{"compound": "Ca3Ge4", "space_group": "#176", "method": "r2SCAN meta-GGA", "volume per atom [Å3/atom]": 23.7}
{"compound": "Ga2Pd9Te", "space_group": "#123", "method": "r2SCAN meta-GGA", "color coordinate L*": 84, "CIELAB a*": 0.00, "colour coordinate b*": 1, "CIE 1976 a,b chroma": 1}